scalar-relativistic PBE0 predicts that an isolated neutral P–Cs atom pair (b = 0 trajectory on the lowest electronic state found, as a function of relative translational energy) (remark: not checked against measurements) has a classical turning point at 1000 eV of 0.576 Å and a classical turning point at 3000 eV of 0.3863 Å.

ωB97X-D3(BJ) predicts that gaseous GeCl(NH2)2 (name: diamidochlorogermanium) has a distance between the germanium and chlorine atoms of 2.187 Å, a center-to-ligand Ge-N separation of 1.831 Å, a narrowest Cl–Ge–N angle of 103 °, a largest angle subtended at Ge by Cl and N of 114 ° and a N–Ge–N interatomic angle of 104 °.